The reaction Si-O + NH3 → Si-NH2 + H-O of one molecule with one Si-O bond in bond-switching model of amorphous SiO<sub>2</sub> at normal density (precursor state, intact molecule beside a representative 1.61 Å bond in a 132° Si–O–Si bridge, target Si bound to 4 O, departing O to 2 Si) was studied in r2SCAN+rVV10 (remark: the glass is a bond-switching model), where its leaving-group distance d(Si–O_lg) at the attacked Si equals 1.61 Å, its d(Si–N) between the attacked atom and the N from the molecule equals 3.51 Å, its r(N_mol···H_transferred) equals 1.02 Å and its distance between the leaving-group oxygen and the transferring hydrogen equals 3.98 Å. S in an interstitial position in ruthenium monoaluminide (RuAl) [No. 221] was studied in RPBE + defect scattering theory (remark: not checked against measurements), where its Δρ<sub>0</sub>/c in the dilute limit equals 4.87 μΩ cm per at.%. an isolated pair of neutral I and Hg atoms (lowest electronic state found, classical scattering by the repulsive part of the potential, by centre-of-mass energy) was studied in scalar-relativistic LDA (remark: not checked against measurements), where its cross section for momentum transfer at an energy of 100 eV equals 5.90 Å², its cross section for momentum transfer at an energy of 300 eV equals 3.92 Å², its cross section for momentum transfer at an energy of 1000 eV equals 2.30 Å² and its cross section for momentum transfer at an energy of 3000 eV equals 1.29 Å². An O atom (bonded to 2 In and 2 Zn; 3.63 Å from the defect) at an O vacancy (charge +2; the missing O was bonded to 1 In and 3 Zn; nearest metals Zn at 1.9 Å, Zn at 2.1 Å, In at 2.6 Å, Zn at 2.9 Å and Ga at 3.3 Å) in amorphous phase of InGaZnO<sub>4</sub> (270 K/ps quench) was studied in LAK on r2SCAN geometries (remark: such values missed their lab check; a learned potential made the glass; includes a lasting rearrangement of the glass), where its NQCC C_Q for ¹⁷O equals 4.44 MHz. Within LDA, Be-substituted wurtzite GaN, 6.25% on cation sites, with 2.08% of N sites vacant to compensate (unstressed, one Ga<sub>45</sub>Be<sub>3</sub>N<sub>47</sub> SQS, +P to −P along the lowest unconstrained path located, 48 f.u. switched) (remark: not checked against measurements) is found to have a ferroelectric switching energy barrier of 113.4 meV per formula unit. Within HSE06 (partly with r2SCAN force constants) + T-matrix and Boltzmann transport, W on Ga's site in wurtzite GaN [P63mc] (charge +3, no free-carrier scattering, 1e20 defects/cm³) (remark: the same calculation in r2SCAN missed its lab check on dopants that give free carriers; the defect's scattering is probably a little low; from a small supercell, whose images affect the defect strongly) is found to have a mean inverse phonon lifetime at 1 THz from defect-induced force-constant changes alone of 0.060 ns⁻¹, a mean inverse phonon lifetime at 1.5 THz from defect-induced force-constant changes alone of 0.32 ns⁻¹, a mean inverse phonon lifetime at 2 THz from defect-induced force-constant changes alone of 1.1 ns⁻¹, a mean inverse phonon lifetime at 3 THz from defect-induced force-constant changes alone of 6.6 ns⁻¹, a mean inverse phonon lifetime at 4 THz from defect-induced force-constant changes alone of 33 ns⁻¹ and a mean inverse phonon lifetime at 6 THz from defect-induced force-constant changes alone of 89 ns⁻¹. Within transition-state theory on optB88-vdW//r2SCAN+rVV10, the reaction C11H19O2* + H2O → Hthd + OH* at a full inhibitor layer of 2,2,6,6-tetramethyl-3,5-heptanedione (enol) (bound by Hthd → C11H19O2* + ½ H2; 1.3 per nm²) on bare W(110) slab (lateral cell area 1.48 nm², under 10 Pa of gas) (remark: r2SCAN+rVV10 missed its lab check on layers' densities and losses; a higher saddle may lie on the way) is found to have a log10 of the net rate per site in s⁻¹ at 150 °C, for this reaction in the absence of competing ones of -20.6, a log10 of the net rate per site in s⁻¹ at 250 °C, for this reaction in the absence of competing ones of -15.0, a log10 of the net rate per site in s⁻¹ at 350 °C, for this reaction in the absence of competing ones of -11.2 and a log10 of the net rate per site in s⁻¹ at 450 °C, for this reaction in the absence of competing ones of -8.5. H_i in a-Ga-Zn-O (Ga:Zn = 1:2) (defect charge 0, H bridging two Zn at 1.68 and 1.85 Å, H to nearest O 2.51 Å) was studied in r²SCAN (remark: a learned potential made the glass), where its H Bader charge equals -0.21 e. the K–K pair (neutral atoms, isolated) (lowest electronic state found, relative to the separated-atom limit) was studied in scalar-relativistic PBE0 (remark: not checked against measurements), where its V(r = 3 Å) equals -0.044 eV and its V(r = 3.25 Å) equals -0.272 eV. Within r2SCAN with HSE06 band edges, B in an interstitial position in ordered Hf<sub>0.5</sub>Zr<sub>0.5</sub>O<sub>2</sub> [No. 65] (remark: a lower state may be missing; the carriers may be the host's own; a charge may not be stable; a further charge may be stable) is found to have a lowest thermodynamically stable charge state of -5 e. the gas-phase dissociative ionization e⁻ + InMe2(OAc) → InMe2 + OAc⁺ (rearranged) + 2 e⁻ was studied in B2GP-PLYP-D3(BJ)//ωB97X-D3(BJ) (remark: not checked against measurements), where its reaction threshold energy from thermochemistry at 0 K equals 12.19 eV. Within HSE06 on r2SCAN geometries, Ge (Fd-3m) with Te on 3.12% of the Ge sites (1.4×10²¹ cm⁻³) (periodic array of neutral dopants, at the undoped r2SCAN lattice, no spin-orbit coupling, conduction band edge taken at L) (remark: not checked against measurements) is found to have a Γ-valley offset from the conduction band edge in the undoped material of -0.047 eV, an energy of the Δ valley (0.81 of the way from Γ to X) above the conduction band minimum in the undoped host of 0.323 eV and a doping-induced change in the Δ-valley energy (k = 0.81 ΓX) relative to the conduction band edge of -0.147 eV. Within r2SCAN on r2SCAN+rVV10 geometries, an O atom (bonded to S, and to Si of the surface; one of 2 alike) of intact adsorbed SO2 on adsorbate-free CoSi<sub>2</sub>(111) cut to expose an intact Si-Co-Si sandwich layer (at a coverage of 0.91/nm²) is found to have a net Bader charge of the oxygen atom in the ground state of -1.32 e, a net Bader charge of the core-ionized oxygen atom, core-hole charge included of -0.83 e and a ΔN<sub>Bader</sub> of the adsorbate (core-hole state minus ground state, overestimates charge transfer) of 0.60. Within RPBE, a melt-quenched W<sub>2</sub>C interlayer about 10 Å thick between bcc W(110) electrodes (lowest-energy of 3 small samples, layers listed bottom to top, close-packed rows parallel) (remark: the same calculation in r2SCAN missed its lab check; a learned potential made the glass; the film has reacted with the leads) is found to have a rigid-separation work at the weakest cleavage plane of 5.09 J m-2, a W<sub>sep</sub> (relaxed) at the weakest rigid cut of 4.04 J m-2, a rigid work of adhesion of the bottom W/W<sub>2</sub>C interface of 6.00 J m-2 and a rigid work of separation between the W<sub>2</sub>C and the upper W of 5.09 J m-2. a vacancy of S beside a vacancy of S across the layer in free-standing monolayer 2H-MoS2 was studied in rev-vdW-DF2 (remark: not checked against measurements), where its E<sub>bind</sub> for neutral defects (positive if bound) equals 0.08 eV. Within r2SCAN+rVV10, the removal of one surface atom as TiF2(g) on TiN(111), with a full layer of O in the places of the next N, after adsorbing 6.5 F per nm² (in-plane supercell area: 0.93 nm2) (remark: not checked against measurements; a rebuilt layer, which a real surface needn't reach; an upper bound) is found to have a removal energy of the most easily removed site found, with surface species providing any ligands of 5.65 eV.